First-principles data

Task: estimate the RPBE//rev-vdW-DF2 result for the reaction Mo(C6H6)(CO)3* → Mo(cyclo[CCHCHCHCHCH])(CO)3* + H* on Mo(110) precovered with 11.4 O per nm² (surface cell area 1.75 nm²) (remark: the layer has a lower arrangement that the search missed; the layer rearranges into a higher form than its reference, and a lower one may exist; any barrier to entering the layer is left out).
Answer: energy of the transition state relative to the gas-phase reactant 3.16 eV

Q: What does RPBE//r²SCAN+rVV10 give for the reaction Ni(CO)4 → Ni(CO)3* + CO* (dissociative adsorption) on adsorbate-free W(110) (1.13 nm² surface cell) (remark: not checked against measurements)?
A: The adsorption energy before reaction (negative if bound) is -2.61 eV, the reaction energy (from the separated reactants to the product) is -2.54 eV and the reaction energy (from the separated reactants to the product, at the best site found) is -2.92 eV.

Q: What does PBEsol ΔSCF on r²SCAN+rVV10 geometries give for a C atom (bonded to 3 H and Al) of intact adsorbed AlHMe2 on hydroxylated monoclinic HfO2(-111), with 2.3 terminal OH and 2.3 bridging OH per nm² (coverage 0.76 per nm²) (remark: its lab check passed, but had no case like this; a bond of the surface opens)?
A: The core-level C 1s binding energy (from the vacuum level of the adsorbate-free surface, calibrated to one measured line) is 287.87 eV.

Task: estimate the r2SCAN meta-GGA result for C on P's site at the Ga core of the 30° Shockley partial in GaP in F-43m (Burgers vector 1/6⟨112⟩, line along ⟨110⟩, glide plane (111), core structure: glide set, with its core atoms paired along the line, one defect per 15.4 Å of line) (remark: this method missed its lab check in Si; includes the potential of a charged line, which depends on the cell).
Answer: binding energy to the dislocation (positive if they attract, Fermi level 0.42 eV above the valence band) 0.88 eV and binding energy to the dislocation (positive if they attract, Fermi level 1.47 eV above the valence band) 0.09 eV